Ga5KTe8 (P2) (temperature: 600, bands: hse06, doping: 19) was studied in Boltzmann transport at a constant relaxation time (r2SCAN's bands fitted to HSE06's, with spin-orbit coupling), where its CRTA Seebeck coefficient α at 600 K for 10¹⁹ cm⁻³ electron doping equals -259 uV/K, its m*_cond (10¹⁹ electrons/cm³, 600 K) equals 0.30 mₑ, its n-type complexity factor Nv*K* at 600 K and n = 10¹⁹ cm⁻³ equals 1.3, its n-type PF_max (600 K, τ = 10 fs) equals 28.8 μW/(cm K²), its peak thermoelectric power factor (PF) for electrons along the most favorable axis at 600 K with a constant relaxation time of 10 fs equals 44.8 μW/(cm K²) and its n-type PF_best/PF_worst at 600 K and the optimal doping for the best axis equals 187.9.
Within Boltzmann transport at a constant relaxation time (r2SCAN's bands fitted to HSE06's, with spin-orbit coupling), Pd5As2Se8 (C2/c) (temperature: 600, bands: hse06, doping: 19) is found to have a CRTA Seebeck coefficient α at 600 K for 10¹⁹ cm⁻³ electron doping of -437 uV/K, a m*_cond (10¹⁹ electrons/cm³, 600 K) of 1.01 mₑ, an n-type complexity factor Nv*K* at 600 K and n = 10¹⁹ cm⁻³ of 1.8, an n-type PF_max (600 K, τ = 10 fs) of 22.0 μW/(cm K²), a peak thermoelectric power factor (PF) for electrons along the most favorable axis at 600 K with a constant relaxation time of 10 fs of 38.7 μW/(cm K²) and an n-type PF_best/PF_worst at 600 K and the optimal doping for the best axis of 34.1.
NbRbSe3 (P2_12_12_1) (temperature: 600, bands: hse06, doping: 19) was studied in Boltzmann transport at a constant relaxation time (r2SCAN's bands fitted to HSE06's, with spin-orbit coupling), where its CRTA Seebeck coefficient α at 600 K for 10¹⁹ cm⁻³ electron doping equals -440 uV/K, its m*_cond (10¹⁹ electrons/cm³, 600 K) equals 1.25 mₑ, its n-type complexity factor Nv*K* at 600 K and n = 10¹⁹ cm⁻³ equals 1.4, its n-type PF_max (600 K, τ = 10 fs) equals 14.1 μW/(cm K²), its peak thermoelectric power factor (PF) for electrons along the most favorable axis at 600 K with a constant relaxation time of 10 fs equals 39.1 μW/(cm K²) and its n-type PF_best/PF_worst at 600 K and the optimal doping for the best axis equals 37.6.
Sr2GeI2 (C2/m) (temperature: 600, bands: hse06, doping: 19) was studied in Boltzmann transport at a constant relaxation time (r2SCAN's bands fitted to HSE06's, with spin-orbit coupling), where its CRTA Seebeck coefficient α at 600 K for 10¹⁹ cm⁻³ electron doping equals -345 uV/K, its m*_cond (10¹⁹ electrons/cm³, 600 K) equals 0.33 mₑ, its n-type complexity factor Nv*K* at 600 K and n = 10¹⁹ cm⁻³ equals 3.5, its n-type PF_max (600 K, τ = 10 fs) equals 21.4 μW/(cm K²), its peak thermoelectric power factor (PF) for electrons along the most favorable axis at 600 K with a constant relaxation time of 10 fs equals 62.6 μW/(cm K²) and its n-type PF_best/PF_worst at 600 K and the optimal doping for the best axis equals 454.0.
mercuric sulfide (HgS) (Pnma) (temperature: 600, bands: hse06, doping: 19) was studied in Boltzmann transport at a constant relaxation time (r2SCAN's bands fitted to HSE06's, with spin-orbit coupling), where its CRTA Seebeck coefficient α at 600 K for 10¹⁹ cm⁻³ electron doping equals -443 uV/K, its m*_cond (10¹⁹ electrons/cm³, 600 K) equals 0.47 mₑ, its n-type complexity factor Nv*K* at 600 K and n = 10¹⁹ cm⁻³ equals 6.2, its n-type PF_max (600 K, τ = 10 fs) equals 50.1 μW/(cm K²), its peak thermoelectric power factor (PF) for electrons along the most favorable axis at 600 K with a constant relaxation time of 10 fs equals 86.3 μW/(cm K²) and its n-type PF_best/PF_worst at 600 K and the optimal doping for the best axis equals 13.4.
Within a constant relaxation time in r2SCAN with spin-orbit coupling, Ca6Sn2NH (Fm-3m) (temperature: 600, doping: 19) is found to have a CRTA Seebeck coefficient α at 600 K for 10¹⁹ cm⁻³ electron doping of -283 uV/K and a CRTA Seebeck coefficient α at nh = 10¹⁹ cm⁻³ and T = 600 K of 401 uV/K.
Within Boltzmann transport at a constant relaxation time (r2SCAN's bands fitted to HSE06's, with spin-orbit coupling), Ta2Au3Cu3Te8 (R3m) (temperature: 600, bands: hse06, doping: 19) is found to have a CRTA Seebeck coefficient α at 600 K for 10¹⁹ cm⁻³ electron doping of -501 uV/K, a m*_cond (10¹⁹ electrons/cm³, 600 K) of 1.87 mₑ, an n-type complexity factor Nv*K* at 600 K and n = 10¹⁹ cm⁻³ of 1.5, an n-type PF_max (600 K, τ = 10 fs) of 18.6 μW/(cm K²), a peak thermoelectric power factor (PF) for electrons along the most favorable axis at 600 K with a constant relaxation time of 10 fs of 21.0 μW/(cm K²) and an n-type PF_best/PF_worst at 600 K and the optimal doping for the best axis of 1.2.
Within Boltzmann transport at a constant relaxation time (r2SCAN's bands fitted to HSE06's, with spin-orbit coupling), tin(II) sulfide (SnS) (P4_12_12) (temperature: 600, bands: hse06, doping: 19) is found to have a CRTA Seebeck coefficient α at 600 K for 10¹⁹ cm⁻³ electron doping of -275 uV/K, a m*_cond (10¹⁹ electrons/cm³, 600 K) of 0.25 mₑ, an n-type complexity factor Nv*K* at 600 K and n = 10¹⁹ cm⁻³ of 2.2, an n-type PF_max (600 K, τ = 10 fs) of 15.4 μW/(cm K²), a peak thermoelectric power factor (PF) for electrons along the most favorable axis at 600 K with a constant relaxation time of 10 fs of 49.2 μW/(cm K²) and an n-type PF_best/PF_worst at 600 K and the optimal doping for the best axis of 1.3.
strontium nickelate (SrNiO3) (R32) (temperature: 600, bands: hse06, doping: 19) was studied in Boltzmann transport at a constant relaxation time (r2SCAN's bands fitted to HSE06's, with spin-orbit coupling), where its CRTA Seebeck coefficient α at 600 K for 10¹⁹ cm⁻³ electron doping equals -532 uV/K, its m*_cond (10¹⁹ electrons/cm³, 600 K) equals 1.92 mₑ, its n-type complexity factor Nv*K* at 600 K and n = 10¹⁹ cm⁻³ equals 2.1, its n-type PF_max (600 K, τ = 10 fs) equals 26.9 μW/(cm K²), its peak thermoelectric power factor (PF) for electrons along the most favorable axis at 600 K with a constant relaxation time of 10 fs equals 38.9 μW/(cm K²) and its n-type PF_best/PF_worst at 600 K and the optimal doping for the best axis equals 14.0.